Simulation summary

crystal  symmetry  method  bulk modulus [GPa]
TaMoCN  R3m  GGA-PBEsol  305